Computed values

When the (100) surface of InGa2As3 in Imm2 (6.1 Å film) is calculated with DFT-PBEsol, the E<sub>vac</sub> − E<sub>CBM</sub> is 4.76 eV.
We ran DFT-PBEsol on Ba2MgInGe2 in Pmm2 and found that its electronic DOS in a window of about ±0.4 eV centered on the Fermi energy is 0.479 states/eV per atom.
When TaMoC<sub>2</sub> in P-6m2 is calculated with DFT-PBEsol, the heat of formation is -0.24 eV atom⁻¹.
When a neutral vacant Nb site (VNb) (site 1 of 2) in ZrNb<sub>3</sub>C<sub>4</sub> in R-3m (32-atom cell, chemical potentials of the pure elements) is calculated with PET-OMat-S (machine-learned potential), the ΔE<sub>f</sub> is 5.31 eV.